Simulation summary

Within optB88-vdW, a neutral Mn interstitial in H4MnO2Br2 (C2/m) (36-atom cell) (remark: not the ground state) is found to have a total spin magnetic moment of the cell of 25 μB and a largest on-site spin moment of 4.496 μB.
Within PBEsol, V substituting for Si in HfSiO4 (I41/amd) (1 in 8) is found to have a total spin magnetic moment of the cell of 1 μB and a largest on-site spin moment of 0.712 μB.
Within BLYP, a neutral Zr vacancy (4-fold site) in Zr3SiO8 (I-42m) (24-atom cell) is found to have a total spin magnetic moment of the cell of 4 μB and a largest on-site spin moment of 0.695 μB.
Co3CuAu5In6 (P31m) (middle pair) was studied in r2SCAN (remark: doubtful), where its total spin magnetic moment of the cell equals 10.8 μB.
Mo substituting for Ge (5-fold site) in Ru2Ge3 (P-4c2) (8.33% Mo) was studied in PBEsol (remark: doubtful: the moment doesn't fit the electron count, so bands are partly filled on this k-mesh), where its total spin magnetic moment of the cell equals 1.75 μB and its largest on-site spin moment equals 0.713 μB.
Within vdW-DF2, the neutral As vacancy (site 3 of 5) in Al7As5Sb2 (R3m) (42-atom cell) (remark: doubtful: the moment doesn't fit the electron count, so bands are partly filled on this k-mesh) is found to have a total spin magnetic moment of the cell of 0.833 μB and a largest on-site spin moment of 0.054 μB.
Within PBEsol, a neutral Ru-on-Cr antisite in CrRu2Co (P4/mmm) (32-atom cell) (remark: doubtful) is found to have a total spin magnetic moment of the cell of 0.978 μB.
Within PBEsol+D3(BJ), a Ga-on-Ge substitution in Na2GeS3 (P21/c) (25% Ga) is found to have a total spin magnetic moment of the cell of 0.905 μB and a largest on-site spin moment of 0.196 μB.
An In-on-Cu substitution in CuBC4N4 (P-43m) (1 in 4) was studied in PBEsol, where its total spin magnetic moment of the cell equals 2 μB.
A Cl-on-Zn substitution in ZnN6 (C2) (25% Cl) was studied in optB88-vdW, where its total spin magnetic moment of the cell equals 0.999 μB and its largest on-site spin moment equals 0.167 μB.
An Al-on-Hg substitution in Rb6HgS4 (P63mc) (1 in 4) was studied in r2SCAN+D3(BJ)-ATM (remark: doubtful: the moment doesn't fit the electron count, so bands are partly filled on this k-mesh), where its total spin magnetic moment of the cell equals 0.778 μB and its largest on-site spin moment equals 0.021 μB.
The neutral La vacancy in BaLa2O4 (Cmcm) (28-atom cell) was studied in WC, where its total spin magnetic moment of the cell equals 3 μB and its largest on-site spin moment equals 0.488 μB.